DFT results

Crystal	Space group	Case	Functional	Remark	Result	experiment
silicon dioxide	I4/mmm	-	GGA-PBE	-	mean electron effective mass 0.58 m_e	SiO2 (amorphous): electron mass = 0.5 m_e (film, tunnelling effective mass, thermally grown thin oxide, Fowler-Nordheim tunnelling)
HfTi3Si8	Amm2	-	optB88-vdW	doubtful: it includes the strain energy of another functional's geometry	formation energy -0.44 eV/atom	-
In2Ga2Sr	Imm2	-	GGA-PBE	-	volume 26.1 Å³/atom	-
HfTiZr2O8	I-42m	-0.75% uniaxial strain along [001]	r²SCAN	-	lattice constant a 5.038 Å; lattice constant c 10.33 Å; density 6.801 g/cm³; mean distance to the nearest neighbour 1.983 Å; shortest distance from Ti to its first shell of neighbours 1.857 Å; longest distance from Ti to its first shell of neighbours 1.857 Å	-